NiGe in P4/nmm, -4.5% biaxial strain in the (110) plane
functional: PBEsol
density of states within about 0.2 eV of the Fermi energy: 0.347 states/eV per atom
average electron speed at the Fermi level: 5.411 10⁵ m/s
energy relative to the unstrained structure: 72.47 meV/atom
half-trace of the in-plane stress tensor (compression negative): -22.42 GPa

InB3Sb2As2 in Amm2, no. 38, -4.5% (001) biaxial strain
functional: HSE06
density of states within about 0.2 eV of the Fermi energy: 0.159 states/eV per atom
energy relative to the unstrained structure: 43.46 meV/atom
half-trace of the in-plane stress tensor (compression negative): -8.773 GPa